Calculated properties

Task: estimate the rev-vdW-DF2 result for the band of the rock of GeH3 bonded to Ge (2 modes per cell) at the reacting site after the step GeH4(g) → GeH3* + H* (at the two atoms of one dimer (bare Ge and bare Ge)) on bare Ge(001)-2×1 (cell area 2.6 nm²) (remark: the product may have lower forms).
Answer: harmonic band position averaged over modes with intensities as weights 434 1/cm